Calculated properties

GeSi7 in Pmm2 was studied in hybrid DFT (HSE06), where its calculated E_gap equals 1.11 eV.
Within PET-OMat-S (machine-learned potential), SnSi9C2 in No. 8 (-1% uniaxial deformation along [010]) is found to have a strain energy E_s of 0.696 meV per atom and a σ_uniaxial (tensile > 0) of -1.289 GPa.
Within PET-OMAD-S (machine-learned potential), Pb3CGe2 in I-4m2 is found to have a mean atomic volume of 26.8 A^3/atom.
Within DFT (PBE), Si2CO6 in No. 21 (remark: doubtful) is found to have a hole effective mass (harmonic mean over directions) of 2.469 m0.
BaCdC2O6 in No. 166 (lattice parameters set to BaMgC2O6 values) was studied in HSE06@PBE, where its calculated direct band gap equals 5.357 eV.
Within DFT (PBEsol), Co2PdNi in No. 11 is found to have an electronic DOS in a window of about ±0.2 eV centered on the Fermi energy of 1.099 states/eV per atom, a spin polarisation near the Fermi level of -71.70 % and a max. atomic spin moment m_s of 1.798 μB.
KScN2I2 in No. 127 was studied in PET-OMat-S (machine-learned potential) (remark: without LO-TO splitting), where its highest phonon wavenumber at q = 0 (without LO–TO splitting) equals 1803 cm-1.
SrSn2 in No. 191 was studied in DFT (LDA) (remark: without LO-TO splitting), where its highest phonon wavenumber at q = 0 (without LO–TO splitting) equals 154 cm-1.